First-principles data

Crystal & System & Functional & Remark & Ground-state QTAIM charge of C [e] & q_Bader(C) with the core hole (hole charge included) [e] \\
\hline
bare 4H-SiC(11-20) & surface C atom (bonded to H and 3 Si; level with the adsorbate-free surface's top heavy atom) beside reacted HCl (split into Cl (on Si) and H (on C)), coverage 0.93 per nm² & r²SCAN on r²SCAN+rVV10 geometries & other products may be lower & -2.15 & -2.08 \\